DFT results

monoclinic HfO2 (P21/c), Hg on Hf's site, charge -1, spin 1/2, about C1 symmetry, nucleus: Hf with 7 O at 2.01 to 2.32 Å, 4.65 Å from the atom with the most spin
functional: PBEsol on HSE06 geometries
remark: the isotropic part lacks core polarization
Hf-177 isotropic HFCC: 12.4 MHz
¹⁷⁷Hf anisotropic hyperfine parameter b (A∥ = a + 2b): 2.31 MHz

HfZrO4 (Pc), Co at the Hf position, polar orthorhombic phase, Hf and Zr in alternate (001) planes, charge -1, spin 2, about C1 symmetry, nucleus: Hf with 7 O at 2.02 to 2.31 Å, 3.7 Å from the atom with the most spin
functional: PBEsol on HSE06 geometries
remark: hardly checked against measurements for such a metal; the isotropic part lacks core polarization
Hf-177 isotropic HFCC: 2.66 MHz
¹⁷⁷Hf anisotropic hyperfine parameter b (A∥ = a + 2b): 0.52 MHz